Computed values

crystal; case; method; remark; result
Al2O3/Al0.25Ga0.75N(0001) interface; "O atom (bonded to 4 Al at 1.83 to 1.98 Å; 2.4 Å from the defect's centre; 2.7 Å into the amorphous Al2O3 from the interface at the Ga face (0001) of Al0.25Ga0.75N) at an O vacancy with added F (charge +1; 0.8 Å into the amorphous Al2O3 from the interface at the Ga face (0001) of Al0.25Ga0.75N) in a stack"; HSE06 ΔSCF; "atoms' shifts narrowly missed their lab check; one small model of the interface; the glass has partly ordered"; EB(O 1s, with defect) − EB(O 1s, same atom without defect) 0.73 eV
Ge(100) 2×1 with both atoms of every dimer bearing one H, after 2.3 HF per nm² have adsorbed; 1.28 nm² surface cell; HSE06//r2SCAN+rVV10; "a rebuilt layer, which a real surface needn't reach; r2SCAN+rVV10 missed its lab check on level shifts"; shift of the vacuum level from the unmodified surface, relative to the potential deep in the slab 0.49 eV